DFT results

amorphous In-Ga-Zn oxide (In:Ga:Zn = 5:1:6), O atom (bonded to 2 In and 2 Zn; 2.89 Å from the defect) at interstitial H (charge -1; as a hydroxyl; nearest metals Zn at 2.4 Å, Zn at 2.5 Å, In at 2.7 Å, Zn at 2.9 Å and Zn at 3.3 Å)
functional: r2SCAN meta-GGA
remark: such values missed their lab check; a learned potential made the glass; it may ionize in a larger cell; metals trap two of the electrons, and in HSE06 such forms are almost never as stable as charge +1; the sign means little, as η is near 1
¹⁷O quadrupolar coupling constant C_Q: -1.85 MHz
η (EFG): 0.98

amorphous multicomponent oxide with In, Ga and Zn cations in a mole ratio of 1:1:4, O atom (bonded to 1 In and 3 Zn; 2.98 Å from the defect) at an O vacancy holding two H (charge 0; as two H on metals; the missing O was bonded to 1 Ga and 2 Zn; nearest metals Zn at 1.8 Å, Zn at 1.9 Å, Ga at 2.4 Å, Zn at 3.3 Å and Ga at 3.3 Å)
functional: LAK on r2SCAN geometries
remark: such values missed their lab check; a learned potential made the glass
¹⁷O quadrupolar coupling constant C_Q: 1.87 MHz

InGaZnO4 (amorphous), O atom (bonded to 2 In and 2 Zn at 1.99 to 2.20 Å), pristine, quenched model 2
functional: r2SCAN with semicore states
remark: such values missed their lab check; a learned potential made the glass
¹⁷O quadrupolar coupling constant C_Q: 2.95 MHz

amorphous multicomponent oxide with In, Ga and Zn cations in a mole ratio of 2:1:1, O atom (bonded to 2 In, 1 Ga and 1 Zn at 1.85 to 2.41 Å), pristine, quenched model 3
functional: r2SCAN with semicore states
remark: such values missed their lab check; a learned potential made the glass
¹⁷O quadrupolar coupling constant C_Q: -3.00 MHz

amorphous multicomponent oxide with In, Ga and Zn cations in a mole ratio of 4:2:3, O atom (bonded to 3 In; 3.48 Å from the defect) at an O vacancy (charge +2; the missing O was bonded to 2 In, 1 Ga and 1 Zn; nearest metals Ga at 2.1 Å, In at 2.4 Å, In at 2.5 Å, Zn at 2.7 Å and In at 3.0 Å)
functional: LAK on r2SCAN geometries
remark: such values missed their lab check; a learned potential made the glass
¹⁷O quadrupolar coupling constant C_Q: 5.17 MHz

amorphous Ga-Zn oxide (Ga:Zn = 2:1), O atom (bonded to 2 Ga and 2 Zn; 2.98 Å from the defect) at an O vacancy holding one H (charge -1; as H on metal; the missing O was bonded to 3 Ga; nearest metals Ga at 1.8 Å, Ga at 2.4 Å, Ga at 2.5 Å, Ga at 2.6 Å and Zn at 3.0 Å)
functional: LAK on r2SCAN geometries
remark: such values missed their lab check; a learned potential made the glass; metals trap two of the electrons, and in HSE06 such forms are almost never as stable as charge +1
¹⁷O quadrupolar coupling constant C_Q: -3.14 MHz

Ga2O3 (amorphous), O atom (bonded to 3 Ga; 2.76 Å from the defect) at an O vacancy holding one H (charge +1; as H on metal; the missing O was bonded to 4 Ga; nearest metals Ga at 1.8 Å, Ga at 2.1 Å, Ga at 2.2 Å, Ga at 2.3 Å and Ga at 3.4 Å)
functional: r2SCAN meta-GGA
remark: such values missed their lab check; a learned potential made the glass
¹⁷O quadrupolar coupling constant C_Q: 3.98 MHz
η (EFG): 0.35

amorphous multicomponent oxide with In, Ga and Zn cations in a mole ratio of 10:1:1, O atom (bonded to 2 In and 1 Ga; 3.25 Å from the defect) at interstitial H (charge +1; as a hydroxyl; nearest metals In at 2.5 Å, In at 2.7 Å, Zn at 2.7 Å, In at 2.9 Å and In at 3.1 Å)
functional: LAK on r2SCAN geometries
remark: such values missed their lab check; a learned potential made the glass
¹⁷O quadrupolar coupling constant C_Q: 4.33 MHz

amorphous multicomponent oxide with In, Ga and Zn cations in a mole ratio of 1:3:2, O atom (bonded to 1 In and 2 Ga; 2.65 Å from the defect) at an O vacancy holding two H (charge 0; as two H on metals; the missing O was bonded to 2 Ga and 1 Zn; nearest metals Ga at 1.7 Å, Zn at 2.0 Å, Ga at 2.0 Å, Ga at 3.1 Å and In at 3.4 Å)
functional: LAK on r2SCAN geometries
remark: such values missed their lab check; a learned potential made the glass
¹⁷O quadrupolar coupling constant C_Q: 5.02 MHz

amorphous multicomponent oxide with In, Ga and Zn cations in a mole ratio of 2:2:1, O atom (bonded to 2 In, 1 Ga and 1 Zn at 1.87 to 2.61 Å), pristine, quenched model 8
functional: HSE06 on r2SCAN geometries
remark: such values missed their lab check; a learned potential made the glass
¹⁷O quadrupolar coupling constant C_Q: -2.89 MHz

amorphous multicomponent oxide with In, Ga and Zn cations in a mole ratio of 2:1:2, O atom (bonded to 2 In, 1 Ga and 1 Zn at 1.98 to 2.28 Å), pristine, quenched model 4
functional: r2SCAN meta-GGA
remark: such values missed their lab check; a learned potential made the glass
¹⁷O quadrupolar coupling constant C_Q: 3.35 MHz
η (EFG): 0.51

amorphous multicomponent oxide with In, Ga and Zn cations in a mole ratio of 1:2:1, O atom (bonded to 3 Ga; 2.36 Å from the defect) at an O vacancy holding two H (charge +2; as one H on metal and a hydroxyl; the missing O was bonded to 2 In, 1 Ga and 1 Zn; nearest metals Zn at 2.0 Å, Ga at 2.1 Å, In at 2.5 Å, In at 2.9 Å and Ga at 3.2 Å)
functional: HSE06 on r2SCAN geometries
remark: such values missed their lab check; a learned potential made the glass
¹⁷O quadrupolar coupling constant C_Q: 5.71 MHz

amorphous In-Ga oxide (In:Ga = 3:1), O atom (bonded to 4 In at 2.15 to 2.29 Å), defect-free, quenched sample 3
functional: LAK on r2SCAN geometries
remark: such values missed their lab check; a learned potential made the glass
¹⁷O quadrupolar coupling constant C_Q: 4.33 MHz

amorphous multicomponent oxide with In, Ga and Zn cations in a mole ratio of 5:1:3, O atom (bonded to 2 In and 2 Zn; 3.30 Å from the defect) at an O vacancy holding one H (charge +1; as H on metal; the missing O was bonded to 2 In, 1 Ga and 1 Zn; nearest metals Ga at 2.0 Å, In at 2.3 Å, In at 2.5 Å, Zn at 2.5 Å and In at 3.4 Å)
functional: LAK on r2SCAN geometries
remark: such values missed their lab check; a learned potential made the glass
¹⁷O quadrupolar coupling constant C_Q: 3.48 MHz

amorphous multicomponent oxide with In, Ga and Zn cations in a mole ratio of 1:3:6, O atom (bonded to 1 In and 2 Zn at 1.92 to 2.08 Å), pristine, quenched model 2
functional: r2SCAN with semicore states
remark: such values missed their lab check; a learned potential made the glass
¹⁷O quadrupolar coupling constant C_Q: 5.29 MHz

amorphous multicomponent oxide with In, Ga and Zn cations in a mole ratio of 1:4:1, O atom (bonded to 4 Ga; 3.40 Å from the defect) at an O vacancy holding one H (charge +1; as H on metal; the missing O was bonded to 3 Ga; nearest metals Ga at 1.8 Å, Ga at 2.3 Å, Ga at 2.8 Å, Ga at 3.0 Å and Ga at 3.1 Å)
functional: r2SCAN meta-GGA
remark: such values missed their lab check; a learned potential made the glass
¹⁷O quadrupolar coupling constant C_Q: 3.12 MHz
η (EFG): 0.28

amorphous In-Zn-O with In:Zn = 5:1, O atom (bonded to 3 In and 1 Zn; 2.81 Å from the defect) (the lower in coupling of 2 such) at an O vacancy holding one H (charge +1; as H on metal; the missing O was bonded to 4 In; nearest metals In at 2.2 Å, In at 2.3 Å, In at 2.5 Å, In at 2.7 Å and Zn at 2.9 Å)
functional: r2SCAN meta-GGA
remark: such values missed their lab check; a learned potential made the glass; the sign means little, as η is near 1
¹⁷O quadrupolar coupling constant C_Q: -2.34 MHz
η (EFG): 0.98

amorphous multicomponent oxide with In, Ga and Zn cations in a mole ratio of 1:1:2, O atom (bonded to 1 In and 3 Zn; 3.46 Å from the defect) at an O vacancy holding two H (charge +2; as one H on metal and a hydroxyl; the missing O was bonded to 2 In and 2 Zn; nearest metals Zn at 1.8 Å, In at 2.1 Å, In at 2.4 Å, Zn at 3.0 Å and Ga at 3.4 Å)
functional: r2SCAN meta-GGA
remark: such values missed their lab check; a learned potential made the glass
¹⁷O quadrupolar coupling constant C_Q: 2.34 MHz
η (EFG): 0.79

amorphous multicomponent oxide with In, Ga and Zn cations in a mole ratio of 4:1:1, O atom (neighbours Zn at 2.02 Å (which has 4 O), In at 2.13 Å (5 O), In at 2.23 Å (5 O), In at 2.26 Å (5 O); 2.54 Å from the defect) at interstitial H (charge -1; as H on metal; nearest metals In at 1.8 Å, In at 2.0 Å, In at 2.9 Å, In at 3.0 Å and Ga at 3.0 Å)
functional: HSE06 on r2SCAN geometries
remark: such values missed their lab check; a learned potential made the glass; usually not the lowest form at this charge; the sign means little, as η is near 1
¹⁷O quadrupolar coupling constant C_Q: -1.55 MHz
η (EFG): 0.84

amorphous In-Zn oxide (In:Zn = 1:1), O atom (bonded to 4 In at 2.14 to 2.24 Å), defect-free, quenched sample 2
functional: r2SCAN with semicore states
remark: such values missed their lab check; a learned potential made the glass
¹⁷O quadrupolar coupling constant C_Q: -2.06 MHz

amorphous multicomponent oxide with In, Ga and Zn cations in a mole ratio of 2:3:1, O atom (bonded to 2 Ga; to 2 Ga and 1 Zn without the defect; 2.67 Å from the defect) at interstitial H (charge -1; as H on metal; nearest metals Ga at 1.6 Å, Zn at 1.7 Å, Ga at 2.5 Å, Ga at 3.0 Å and In at 3.0 Å)
functional: LAK on r2SCAN geometries
remark: such values missed their lab check; a learned potential made the glass; usually not the lowest form at this charge; includes a lasting rearrangement of the glass
¹⁷O quadrupolar coupling constant C_Q: 4.27 MHz

amorphous In-Ga oxide (In:Ga = 1:1), O atom (bonded to 1 In and 2 Ga; 3.39 Å from the defect) at interstitial H (charge +1; as a hydroxyl; nearest metals Ga at 2.4 Å, In at 2.7 Å, In at 2.8 Å, Ga at 3.1 Å and Ga at 3.3 Å)
functional: HSE06 on r2SCAN geometries
remark: such values missed their lab check; a learned potential made the glass
¹⁷O quadrupolar coupling constant C_Q: 6.80 MHz

amorphous In-Ga-O with In:Ga = 1:5, O atom (bonded to 1 In and 2 Ga; to 2 In and 2 Ga without the defect; 2.01 Å from the defect) at interstitial H (charge -1; as a hydroxyl; nearest metals Ga at 2.5 Å, In at 2.5 Å, Ga at 2.5 Å, Ga at 2.8 Å and In at 2.9 Å)
functional: r2SCAN meta-GGA
remark: such values missed their lab check; a learned potential made the glass; metals trap two of the electrons, and in HSE06 such forms are almost never as stable as charge +1
¹⁷O quadrupolar coupling constant C_Q: 5.09 MHz
η (EFG): 0.36

amorphous multicomponent oxide with In, Ga and Zn cations in a mole ratio of 3:1:2, O atom (bonded to 1 In and 2 Ga; 2.67 Å from the defect) at an O vacancy (charge +2; the missing O was bonded to 2 In and 1 Ga; nearest metals In at 2.3 Å, In at 2.4 Å, Ga at 2.6 Å, Zn at 3.4 Å and Ga at 3.5 Å)
functional: LAK on r2SCAN geometries
remark: such values missed their lab check; a learned potential made the glass
¹⁷O quadrupolar coupling constant C_Q: 3.02 MHz

amorphous multicomponent oxide with In, Ga and Zn cations in a mole ratio of 3:1:1, O atom (bonded to 2 In, 1 Ga and 1 Zn at 1.92 to 2.21 Å), pristine, quenched model 2
functional: r2SCAN meta-GGA
remark: such values missed their lab check; a learned potential made the glass
¹⁷O quadrupolar coupling constant C_Q: -2.31 MHz
η (EFG): 0.62

amorphous Ga-Zn-O with Ga:Zn = 1:2, O atom (bonded to 1 Ga and 3 Zn; 3.72 Å from the defect) at interstitial H (charge -1; as H on metal; nearest metals Zn at 1.6 Å, Zn at 1.7 Å, Zn at 2.9 Å, Ga at 3.0 Å and Zn at 3.2 Å)
functional: r2SCAN meta-GGA
remark: such values missed their lab check; a learned potential made the glass; usually not the lowest form at this charge
¹⁷O quadrupolar coupling constant C_Q: -1.69 MHz
η (EFG): 0.77